When ScInN2 (space group Pmmm) is calculated with DFT (PBEsol), the E_f is -0.95 eV per atom.

When BaMg (space group Pm-3m) is calculated with DFT (PBEsol), the density of states N(E) averaged over approximately E_F ± 0.2 eV is 0.845 states/eV per atom, the average Fermi velocity is 4.948 10⁵ m/s, the VRH shear modulus G is 12.59 GPa, the E_VRH is 30.63 GPa, the single-crystal elastic constant C11 is 26.71 GPa and the single-crystal elastic constant C12 is 13.66 GPa.

When Ga3NPSb (space group P3m1) is calculated with WC, the theoretical E_gap is 0.00 eV.

When InGeSb2 (space group R-3m) is calculated with hybrid DFT (HSE06), the min. optical phonon freq. at Γ (imag. as negative) is 80.28 cm^-1.

We ran B3LYP+SOC on LuTaS4 (space group C2/c) and found that its theoretical E_gap is 1.78 eV.

We ran HSE12s on Sr2CaInO (space group P4/mmm) and found that its min. optical phonon freq. at Γ (imag. as negative) is 71.94 cm^-1.

We ran DFT (PBEsol) on Nb7Au (space group P4/mmm) and found that its density of states N(E) averaged over approximately E_F ± 0.2 eV is 0.870 states/eV per atom, its VRH shear modulus G is 46.88 GPa, its E_VRH is 129.9 GPa, its single-crystal elastic constant C11 is 259.3 GPa, its single-crystal elastic constant C12 is 150.5 GPa and its single-crystal elastic constant C13 is 151.9 GPa.

When WMoTiC3 (space group P-6) is calculated with BEEF-vdW (remark: without LO-TO splitting), the highest-frequency Γ mode without LO–TO splitting is 646 cm^-1.

When BaSrSn2N4 (space group I-4) is calculated with DSH+SOC, the theoretical minimum vertical band gap is 2.692 eV.

When ScIn4N5 (space group I-4m2) is calculated with hybrid DFT (HSE06), the theoretical minimum vertical band gap is 1.239 eV and the directional harmonic mean hole mass ⟨1/m_h*⟩⁻¹ is 0.657 m_e.

We ran rVV10 on Sb4TeSe5 (space group Cm) and found that its E_f is -0.24 eV per atom.

We ran hybrid DFT (HSE06) on Lu2Al2GaN5 (space group R-3m) and found that its E_f is -1.12 eV per atom.

When CsRbInGaO4 (space group I-4) is calculated with DFT (r2SCAN), the electron band mass is 0.37 m_e.

When Al3BP3Sb (space group Amm2) is calculated with PET-OMat-S (machine-learned potential), the incompressibility is 82 GPa.

We ran CHGNet 0.3.0+D3(BJ) (machine-learned potential) on γ-CsPbI3 (space group Pnma) (-1.6% uniaxial strain along [100]) and found that its min. optical phonon freq. at Γ (imag. as negative) is 13.56 cm^-1.

We ran hybrid DFT (HSE06) on Ag6In (space group C2/m) and found that its density of states N(E) averaged over approximately E_F ± 0.4 eV is 0.241 states/eV per atom.